DFT results

Calculations on K4SiGeAs4 [I222, orthorhombic] with PBEsol+D3(BJ) yield a hole mass (harmonic mean over directions) of 0.779 m_e and an energy of mixing from K2SiAs2 and K2GeAs2 in the Ibam structure of 1.196 meV/atom.
With GLLB-SC, we obtain for Pb2SeBr2 [R-3m] a hole mass (harmonic mean over directions) of 0.573 m_e.
Calculations on RaMg2SeS2 [Immm, orthorhombic] with r2SCAN yield a hole mass (harmonic mean over directions) of 0.471 m_e.
With HLE16, we obtain for ScC3O6H3 [R3m, rhombohedral] (remark: doubtful) a hole mass (harmonic mean over directions) of 1.933 m_e.
Calculations on NaMgCuSe2 [P2/c, monoclinic] with LDA (remark: doubtful) yield a hole mass (harmonic mean over directions) of 0.852 m_e.
Calculations on CaInVF6 [P312] with r²SCAN+rVV10 yield a hole mass (harmonic mean over directions) of 2.572 m_e and a largest spin moment on one atom of 1.646 μB.
With WC, we obtain for In2S2Te [I41md, tetragonal] (remark: doubtful) a hole mass (harmonic mean over directions) of 2.245 m_e.
With r²SCAN-L, we obtain for Mg2Zn2STe3 [Pmm2, orthorhombic] a hole mass (harmonic mean over directions) of 0.543 m_e.